Computed values

Cd_Ga in Mg6ZnGa [Amm2] (1 in 8) was studied in HSE06 (remark: doubtful), where its ΔE_sub equals -0.1 eV.
Within PET-OMat-S (machine-learned potential), Rh_Hg in metacinnabar (mercuric sulfide) (1 in 16) is found to have a ΔE_sub of 1.0 eV.
Within r²SCAN+rVV10, Bi_Pb in pyrite-type lead(IV) oxide (1 in 16) (remark: doubtful) is found to have a ΔE_sub of -0.8 eV.
Within mBEEF, Ni_Ta in bcc tantalum metal (1 in 32) (remark: doubtful: it includes the strain energy of another functional's geometry) is found to have a ΔE_sub of 0.0 eV.
Na substituting for Ta in alpha-Ta2C [P-3m1] (1 in 18) was studied in HSE06 (remark: doubtful: it includes the strain energy of another functional's geometry), where its ΔE_sub equals 5.1 eV.
Within PBEsol, Ga_Cd in AgCdAlTe3 [Cm] (1 in 6) is found to have a ΔE_sub of 0.9 eV.
Hg_Ga in orthorhombic perovskite lanthanum gallate (1 in 8) was studied in r²SCAN+rVV10 (remark: doubtful: it includes the strain energy of another functional's geometry), where its ΔE_sub equals 7.0 eV.
Al_Zn in ScHfRhZn [P4mm] (1 in 8) was studied in r2SCAN, where its ΔE_sub equals -0.3 eV.
Fe_Mo in MgMoIr2 [P4/mmm] (1 in 8) was studied in r2SCAN, where its ΔE_sub equals 0.7 eV.
Within HSE06, Pt substituting for Ti in L12 TiPd3 [Pm-3m] (1 in 8) (remark: doubtful: it includes the strain energy of another functional's geometry) is found to have a ΔE_sub of 2.2 eV.
Se_S (site 2 of 3) in Ta2PdS6 [C2/m] (1 in 18) was studied in rVV10, where its ΔE_sub equals 0.5 eV.
Ga_Si (site 4 of 4) in SnGe5Si2 [P3m1] (1 in 12) was studied in PET-OMAD-S (machine-learned potential), where its ΔE_sub equals -0.1 eV.
Li substituting for Ga in Sc6InGa [P4/mmm] (1 in 4) was studied in PBEsol, where its ΔE_sub equals 2.2 eV.
Bi_Te (site 1 of 2) in Zn8S3Se3Te2 [P3m1] (1 in 6) was studied in SevenNet-l3i5 (machine-learned potential), where its ΔE_sub equals 1.6 eV.
Within r2SCAN, N_O (next to 2 Si) in V2Si2O7 [Fd-3m] (1 in 28) is found to have a ΔE_sub of 3.7 eV.
Ni substituting for Co in InCoSb [F-43m] (1 in 8) was studied in HSE06, where its ΔE_sub equals -1.3 eV.
C_P in B4N3P [Amm2] (1 in 8) was studied in TPSS (remark: doubtful: it includes the strain energy of another functional's geometry), where its ΔE_sub equals -3.0 eV.
Within MACE-MPA-0 (machine-learned potential), Cl_B in niobium diboride [P-3m1] (1 in 36) is found to have a ΔE_sub of 6.1 eV.
Within vdW-DF2, Sn_V in tetragonal ZnV2O4 (1 in 8) (remark: doubtful) is found to have a ΔE_sub of 3.6 eV.
Mo_V in L12 VRh3 (1 in 8) was studied in r2SCAN, where its ΔE_sub equals 0.7 eV.
Tl_Sn in rock salt tin monotelluride (1 in 16) was studied in N12 (remark: doubtful: it includes the strain energy of another functional's geometry), where its ΔE_sub equals 0.3 eV.
Within PET-OMat-S (machine-learned potential), B substituting for Zn in Zn2SiO4 [I-42d] (1 in 12) is found to have a ΔE_sub of 0.6 eV.
B_C in Yb2CN2O2 [P-3m1] (1 in 4) was studied in mBEEF (remark: doubtful: it includes the strain energy of another functional's geometry), where its ΔE_sub equals 1.2 eV.
Within PET-OMat-S (machine-learned potential), Co_Os in Y4OsBr4 [C2/c] (1 in 4) is found to have a ΔE_sub of 1.0 eV.
Within HSE06, Sb_Se in Ba5Bi2OSe [P4/mmm] (1 in 4) (remark: doubtful: it includes the strain energy of another functional's geometry) is found to have a ΔE_sub of 2.6 eV.
Within PET-OMat-S (machine-learned potential), Zn_Co in Mn6IrCo [P-6m2] (1 in 6) is found to have a ΔE_sub of 0.5 eV.
Within LDA, Mo_Si in pyrite-type SiN2 (1 in 16) (remark: doubtful: it includes the strain energy of another functional's geometry) is found to have a ΔE_sub of 5.7 eV.
Within LDA, Ga substituting for Pt in Sc4PtAu2Zn [R-3m] (1 in 4) (remark: doubtful: it includes the strain energy of another functional's geometry) is found to have a ΔE_sub of 1.3 eV.
Within r²SCAN+D3(BJ), Li substituting for Nb in 2H-NbS2 [P63/mmc] (1 in 8) is found to have a ΔE_sub of 3.2 eV.
Sn_In in Sc2InAlC [P4/mmm] (1 in 6) was studied in r2SCAN, where its ΔE_sub equals -0.2 eV.
Au_Ir (next to 10 Ir and 2 Rh) in Ir7Rh [Fm-3m] (1 in 28) was studied in PBEsol (remark: doubtful), where its ΔE_sub equals 1.0 eV.
Within r²SCAN+D3(BJ), Pb_Ga (site 1 of 8) in Ga8TeSe5S2 [Pm] (1 in 32) is found to have a ΔE_sub of 1.8 eV.